cubic copper in Fm-3m, Se_Cu at the (111) intrinsic stacking fault by DFT (r2SCAN) (remark: this method missed its lab check) → change in fault energy per 1% of sites, estimated for a dilute random solid solution -12.2 mJ/m²
amorphous In-Ga-Zn-O (In:Ga:Zn = 4:2:3), O atom (bonded to 3 In and 1 Zn at 2.00 to 2.23 Å), quenched structure 5, no defects by r²SCAN with semicore states (remark: such values missed their lab check; a learned potential made the glass; the sign means little, as η is near 1) → ¹⁷O QCC (C_Q) -2.39 MHz